- MnTi(BO3)2 (R-3): r2SCAN+U and HSE06 static dielectric constant 15.4
- Sr2OTe (P4/nmm): r2SCAN and r2SCAN+rVV10 static dielectric constant 12.0